First-principles data

* bare W(110) versus amorphous Si3N4 with 4.3 NH2 and 4.3 NH per nm², initial uptake of tetrakis(dimethylamido)hafnium after the inhibitor butyl(dimethylamino)dimethylsilane (100 Pa; a full layer wherever it stays), precursor gas at 10 Pa: transition-state theory on rev-vdW-DF2//r²SCAN+rVV10 (no better than guessing on published processes) (remark: this method missed its lab check on sticking probabilities; first steps on ideal surfaces, not a film's selectivity; one patch of a glass that a learned potential made; the slab has a lower form; this approach missed its lab check on selectivity; uptake on W(110) may be too high) log10(R_W(110)/R_Si3N4) for uptake at 150 °C -15.5, log10(R_W(110)/R_Si3N4) for uptake at 250 °C -12.6, log10(R_W(110)/R_Si3N4) for uptake at 350 °C -10.5
* 4H-silicon carbide, C-site F, at the k site of C, total magnetic moment 1 μ_B for q = +2 and 0 μ_B for q = +1: DD-r²SCAN (remark: one charge is never the lowest (negative U); from an extrapolated curve; such barriers missed their lab check, and real ones can be far lower) classical hole-capture energy barrier from the crossing of the configuration-coordinate curves, initial charge +1 0.00 eV
* amorphous HfO2 with 6.7 OH/nm², reaction Hf(NMe2)4 → HfC8H24N4(H)* (in which the surface's O-H bond parts, with what it took from the surface in brackets; Hf(NMe2)4 = tetrakis(dimethylamido)hafnium) at a full inhibitor layer of trimethoxy(propyl)silane (bound by Si(nPr)(OMe)3 + H* → SiC5H13O2* + CH4O; 2.5 per nm²), A = 1.19 nm², P = 10 Pa: transition-state theory on HSE06-D3(BJ)//r²SCAN+rVV10 (remark: not checked against measurements; an unconfirmed saddle; one patch of a glass that a learned potential made; with estimated vibrations) Arrhenius activation energy of the surface reaction starting from the adsorbed state at 250 °C 1.24 eV, lg(k/s⁻¹) for the reaction starting from the adsorbed state, 250 °C -2.0, base-10 logarithm of the reverse rate coefficient in s⁻¹ at 250 °C 12.6, log10 of the forward turnover frequency in s⁻¹ at 250 °C, neglecting the reverse reaction -11.4
* non-crystalline silicon oxycarbide containing 9 atom % C but no H (simulation cell Si42C10O64), one HCl molecule, transition state for passage through the bottleneck of one cell (ring of 12 Si, 1 C and 11 O), centred 2.72 Å from the nearest atom of the undeformed glass, tightest contact H to O at 1.94 Å: r²SCAN+rVV10 (remark: the glass is a bond-switching model; for the intact gas, which may also react with the glass; the top is approximate, as no saddle converged) Bader charge q_mol of the molecule -0.01 e, separation of the bonded atoms in the molecule 1.286 Å, max. glass-atom displacement 0.09 Å, glass strain energy 0.04 eV